Calculations on the second transition state in the aqueous cleavage of the Si-O bond of Si(OH)3-OAl(OH)2(H2O) (a cluster model of a silicate of Al) by water (helped by H3PO4) (3 further explicit waters, etchant at 1 mol/L, associative path; at this point: H transfer) with ωB97M-V/SMD//B3LYP-D4 yield a Si-O Wiberg bond order (bond to the leaving group) of 0.40 and an intrinsic atomic orbital charge on the leaving O of -0.86 e.

With PBEsol on rescaled r²SCAN geometries, we obtain for a freestanding 1.95 nm thick membrane with (100) surface orientation, made of intermetallic OsAl (Pm-3m, No. 221) (conduction along [010] at 300 K, 13 layers of atoms, each face ending in aluminum) (remark: not checked against measurements) a ballistic conductance per width of 26.1 G₀/nm, a ballistic conductance per cross-sectional area of 1.04 ×10¹⁵ S/m², a ratio to the bulk's ballistic conductance per area of 0.821 and a ratio to the bulk's conductivity (at the same constant relaxation time) of 0.737.

Calculations on NiCp2 adsorbed on bare C54-TiSi2(001) (associative (non-dissociative) adsorption at 0.64 nm⁻²) with r²SCAN+rVV10 (remark: partly dissociated, with a bond stretched by over 18%; the thin slab distorts; the surface is metastable, as it has a lower form; a bond of the surface opens) yield a net Bader charge on the adsorbate of -1.68 e and a work function change on adsorption of -0.38 eV.

Calculations on the Cl-H complex (off-center substitutional Cl at the Ru site, interstitial H) in Ru (P63/mmc, No. 194) (96-site cell, pair separation 3.47 Å, no common host neighbours, Cl with 3 and H with 6 Ru neighbours) with PBEsol on rescaled r²SCAN geometries (remark: not checked against measurements; may include binding to the vacancy beside Cl) yield a binding energy (positive if they attract) of 0.063 eV.

Calculations on an excess Au atom in non-crystalline Si2N2O (net charge -1, mean of per-cell minimum-energy sites) with DFT (r2SCAN) (remark: a learned potential made the glass) yield a Bader charge of Au of -0.65 e and a net spin moment of 0.0 μB.

With BEEF-vdW on rescaled rev-vdW-DF2 geometries, we obtain for outward diffusion of F at the Si-terminated TaSi2(10-12) surface (the most weakly bound atom of an adsorbed layer of 9.8 F atoms/nm² (10 per cell), with the others left on the surface, from its most stable site 2.15 to 4.3 Å deep to that up to 2.15 Å deep) (remark: not checked against measurements; the layer reconstructs the surface, and other reconstructions may be lower; metastable, as a structure with a displaced host atom lies lower; the saddle leads to a state with a displaced host atom; not the effective barrier, as the route passes a lower minimum that would trap the atom) an energy of the saddle point relative to the starting site (without zero-point energy) of 0.71 eV.

Calculations on W replacing Hf near the interface of amorphous HfO2 on a single WS2 layer (5.7 Å deep in the a-HfO2 layer measured from interface 1, bonded to 6 O) with HSE06+D3(BJ) (remark: one site in one model; one charge is only metastable; this method missed its lab check) yield a transition level above valence band of monolayer WS2 (+1/0) of 2.32 eV, a transition level below conduction band of monolayer WS2 (+1/0) of -0.25 eV, a transition level above valence band of amorphous HfO2 (+1/0) of 3.61 eV and a transition level below conduction band of amorphous HfO2 (+1/0) of 1.94 eV.

Calculations on a surface O atom (bonded to H and Hf, and to Sn of the adsorbate; level with the adsorbate-free surface's top heavy atom; one of 2 alike) beside intact adsorbed SnCl4 on amorphous HfO2 with 6.7 OH per nm² (coverage 0.84 per nm²) with r²SCAN ΔSCF on r²SCAN+rVV10 geometries (remark: its lab check passed, but had no case like this; one small patch, and a learned potential made the glass) yield a core-level O 1s binding energy (from the vacuum level of the adsorbate-free surface, calibrated to one measured line) of 536.59 eV, a core-level O 1s binding-energy shift (relative to the substrate's own line) of 2.25 eV, an initial-state part of the O 1s shift (relative to the substrate's own line) of 1.18 eV and a final-state (screening) part of the O 1s shift (relative to the substrate's own line) of 1.07 eV.

With r²SCAN+rVV10//rev-vdW-DF2, we obtain for the dissociation of adsorbed H2 into 2 H adatoms on Rh(211) at a Cp coverage of 2.2 nm⁻² (1.78 nm² surface supercell) (remark: the same calculation in rev-vdW-DF2 missed its lab check on clean surfaces' barriers; the layer rearranges into a higher form than its reference, and a lower one may exist; the slab's lower magnetic state isn't used) a reverse activation barrier from the separately adsorbed products of 0.90 eV and an energy of the transition state relative to the gas-phase reactant of -0.29 eV.

With hybrid DFT (HSE06), we obtain for the (Ag_Zn–Va_Zn) defect complex in zinc oxide ZnO (M_tot = 1 μ_B at q = 0, M_tot = 0 μ_B at q = -1) (remark: a lower electronic state was found; such values missed their lab check) an emission width at 0 K (electron capture at charge 0) of 0.44 eV.

Calculations on the band of the bend of OH bonded to two Zn (mixed with the bend of OH bonded to Ga; the higher in wavenumber of 2 such; one mode per cell) at the reacting site after the step O-H* + AlMe3 → O-AlMe2* + CH4 on a-InGaZnO4 (6.9 OH/nm²) (1.2 nm² supercell) with r²SCAN+rVV10 (remark: such values missed their lab check in r2SCAN+rVV10; one small patch, and a learned potential made the glass; the product may have lower forms) yield a harmonic wavenumber of 868 cm-1 and a harmonic wavenumber with D in place of H of 654 cm-1.

Calculations on the reaction HF(g) → HF(surface, split or whole) on restructured bare (0001) surface of β-Si3N4 following adsorption of 9.3 molecules of HF per square nanometer (surface unit cell of 1.50 nm²) with r²SCAN+rVV10 (remark: not checked against measurements; a rebuilt layer, which a real surface needn't reach; its edge-sharing tetrahedra may be unusually reactive) yield a mean reaction energy (from zero up to this coverage) of -3.09 eV and a mean reaction energy (from 6.0 per nm² up to this coverage) of -1.09 eV.